DFT results

## V_O defect in the vicinity of the interface between HfO2 and the In-terminated (001) surface of InP, 2.1 Å into the amorphous HfO2 from interface 1, the upper cation-terminated (001) face of InP against HfO2, at a site bonded to 3 Hf
HSE06 results
remark: one site in one model; this method missed its lab check
isotropic In-115 hyperfine coupling constant of the atom with the largest spin density, charge state +1: 3253.1 MHz